crystal & symmetry & case & method & remark & result \\
\hline
rocksalt InP & Fm$\bar{3}$m & - & r2SCAN meta-GGA & doubtful & avg. Fermi velocity v$_{F}$ 7.052 10⁵ m/s \\
hcp Cd & P63/mmc & -0.75% biaxial strain in the (10-10) plane & r2SCAN meta-GGA & - & avg. Fermi velocity v$_{F}$ 13.85 10⁵ m/s; direction-averaged Drude plasma frequency 7.844 eV; directionally averaged resistivity–mean free path product 12.76 10⁻¹⁶ Ω m²; mean in-plane stress σ$_{∥}$ (positive = tensile) -0.779 GPa \\
AuCu3-type YIn$_{3}$ & Pm$\bar{3}$m & under 2 GPa & GGA-PBE & doubtful & avg. Fermi velocity v$_{F}$ 7.307 10⁵ m/s \\
TaWMo2 & Fm-3m & - & DFT-LDA & doubtful & avg. Fermi velocity v$_{F}$ 7.252 10⁵ m/s \\